Computed values

Formula & Symmetry & Case & Method & Calculated minimum direct band gap [eV] \\
\hline
MgCdS2 & R3m & (11-20) surface, 6.1 Å film & HSE06@PBE & 3.364 \\
lithium bismuth chloride (LiBiCl4) & C2/m & 2D slab, layer number N = 1 & HSE06@PBE & 4.135 \\
ordered In0.2Ga0.6Al0.2P & R3m & (11-20)-oriented surface, 3.9 Å slab & hybrid DFT (HSE06) & 2.837 \\
BaMgC2O6 & R-3m & - & HSE06@PBE & 6.224 \\